Calculations on the etch step (*O)GeF3 + H2O(g) → *OH + GeF3(OH)(g) (H2O breaking the last Ge-O back bond; once the site has reacted with 2 HF; Ge in place of the reacting Si atom; the site also has a dative bond to *OH) on (101)-oriented α-cristobalite SiO2 with 4.9 single surface silanol groups per square nanometer (1.63 nm² slab model) with r2SCAN+rVV10 yield an O–H distance of the newly created bond at the product geometry of 0.98 Å.